DFT results

Formula; Symmetry; System; Functional; Remark; Isotropic ²⁹Si hyperfine coupling a [MHz]; Axial ²⁹Si hyperfine coupling b (A∥ = a + 2b) [MHz]
4H-silicon carbide; P6_3mc; Be(Si)-F(i), 4H polytype, charge 0, spin 1/2, on the hexagonal site of Si, about Cs symmetry, nucleus: Si with 4 C at 1.88 to 1.89 Å, 4.54 Å from the atom with the most spin; HSE06; the isotropic part lacks core polarization; -8.20; -1.71
Si (silicon); -; Bi(Si)-V(Si), charge +1, spin 1, about Cs symmetry, nucleus: Si with 4 Si at 2.35 to 2.36 Å, 5.89 Å from the atom with the most spin, mean of 2 alike; DD-PBE0 on HSE06 geometries; "the ground state is unsure; the isotropic part lacks core polarization"; -4.91; -0.89